Calculated properties

Calculations on triclinic C₇H₅NS₅ in #2 (-1.5% uniaxial strain along [100], other dimensions held) with HSE06+D3(BJ) yield a calculated lowest direct band-gap energy E_dir of 1.885 eV.

With DFT-LDA, we obtain for monoclinic GeH₂F₂ in #12 (remark: doubtful: it relaxed to a cell whose proportions differ from the given one's by over 8%) an electron effective mass m* of 0.82 m_0.

With HSE, we obtain for tetragonal Mg₃Hg₂Se₅ in #119 (+0.75% biaxial strain in the (001) plane) a strain perpendicular to the (001) plane of -1.086 %.

Calculations on monoclinic LuCoF₅ in #15 with HSE yield a mass density of 5.405 g/cm3, a mean nearest-neighbour distance of 2.046 Å, a lattice parameter along the a axis of 8.914 Å, a b of 6.667 Å, a cell parameter along the c axis of 7.445 Å and an interaxial angle β in the conventional cell of 114.0 degrees.

Calculations on tetragonal carbon diselenide in #136 (started as P41212) with r2SCAN+D3(BJ) yield a ΔE_f of 0.67 eV atom⁻¹.

With GGA-PBEsol, we obtain for L21 MnFe₂Si an orbital part of the moment on the most strongly magnetic element of 0.014 μ_B.

With PBEsol+DMFT, we obtain for rhombohedral TaNbCo₃Cu in #160 a calculated band gap of 0.00 eV.

With rVV10, we obtain for C54H58Si2 in P-1 a ΔE_f of -0.12 eV atom⁻¹.

With MACE-MPA-0 (machine-learned potential), we obtain for orthorhombic RhCu₂Al₄ in #65 a bulk modulus B of 138 GPa.

Calculations on tetragonal VCr₇ in #139 with HSE yield an electronic density of states near the Fermi level (within about 0.2 eV) of 0.428 states/eV per atom.

Calculations on AgRu7 in Fm-3m with MACE-MPA-0 (machine-learned potential) yield a lowest zone-center optical phonon frequency (negative if imaginary) of -32.46 cm^-1.

With HSE, we obtain for Ba2PdO2F2 in I4/mmm (remark: doubtful) a calculated band gap of 0.46 eV.

With mBEEF, we obtain for tetragonal Cs₂SnCl₅Br in #107 a ΔE_f of -1.73 eV atom⁻¹.

With HSE12, we obtain for tetragonal TiNi₅Cu₂ in #139 (+1.6% biaxial strain in the (001) plane) a calculated band gap of 0.00 eV.

Calculations on trigonal SnGeSSe₃ in #156 (+2.4% biaxial strain in the (0001) plane) with HSE06+D3 yield a volume per atom of 24.7 Å3/atom.

With HSE, we obtain for trigonal PbMg₇S₆Se₂ in #156 a ΔE_f of -1.34 eV atom⁻¹.

Calculations on In2Si in Fm-3m with DFT-LDA yield a Fermi velocity averaged over the Fermi surface of 8.997 10⁵ m/s.

With revM06, we obtain for triclinic SrAg₂SnS₃Se in #1 a calculated band gap of 2.60 eV.

Calculations on rhombohedral Ga₃Al₅PAs₇ in #160 with r²SCAN yield a calculated band gap of 1.59 eV.

With r²SCAN, we obtain for trigonal LaScAl₂O₆ in #164 (+1.5% uniaxial strain along [11-20]) a volume per atom of 11.9 Å3/atom.

Calculations on cubic TaHfW₂ in #225 with PET-MAD-S 1.6 (machine-learned potential) (remark: without LO-TO splitting) yield a top zone-centre optical mode of 176 cm^-1.

With rev-vdW-DF2, we obtain for orthorhombic CuC₄P₃ in #46 a ΔE_f of 0.89 eV atom⁻¹.

With SG4, we obtain for orthorhombic Ni₂AgCu₆Sn₃ in #44 (at 5 GPa) a calculated band gap of 0.00 eV.

With r²SCAN, we obtain for Pt4Au2Ag3 in C2/m a mass density of 16.94 g/cm3, a mean nearest-neighbour distance of 2.803 Å, a lattice parameter along the a axis of 9.141 Å, a b of 3.977 Å, a cell parameter along the c axis of 8.578 Å and an interaxial angle β in the conventional cell of 109.7 degrees.

With GGA-PBEsol, we obtain for tetragonal BaYMn₄P₄ in #123 (at 3 GPa) a volume per atom of 15.5 Å3/atom.

With SevenNet-0 (machine-learned potential), we obtain for rhombohedral BaTl₂Se₂O₈ in #166 a volume per atom of 18.5 Å3/atom.

With HSE06+D3(BJ), we obtain for trigonal Ti₂PtS₆ in #164 a calculated band gap of 0.45 eV.

Calculations on orthorhombic Ba₂HfSTe₂Se in #71 (+1.6% biaxial strain in the (010) plane) with GGA-PBEsol yield a volume per atom of 32.3 Å3/atom.

Calculations on tetragonal HfRh₄In₂Si in #123 with r²SCAN yield a c33 of 262.3 GPa, a c44 of 58.80 GPa, a VRH Poisson's ratio of 0.371, a speed of sound (longitudinal, polycrystalline) of 4.888 km s⁻¹, a shear sound speed (polycrystalline) of 2.216 km s⁻¹ and a θ_D from the mean sound velocity of 297.5 K.

Calculations on Ta2MoSe4Te2 in P3m1 (+4.5% biaxial strain in the (0001) plane) with HSE12s+SOC yield a calculated band gap of 0.00 eV.

With GGA-PBEsol, we obtain for Cs2SiH6 in Fm-3m a volume per atom of 16.1 Å3/atom.

Calculations on rhombohedral COTe in #160 (at 1 GPa) with rVV10 (remark: without LO-TO splitting) yield a top zone-centre optical mode of 1868 cm^-1.